First-principles data

When C54-TiSi2 is calculated with PBEsol, the ΔH_f is -0.7 eV per atom. Measurements on it find a formation enthalpy of -42.9 kcal/mol (orthorhombic). We ran PET-OMat-S+D3(BJ) (machine-learned potential) on a neutral Zn monovacancy (site 1 of 3) in Cd4Zn3Se2Te5 (R3m) (42 atoms per supercell, pure elements as reference) and found that its formation energy is 2.0 eV.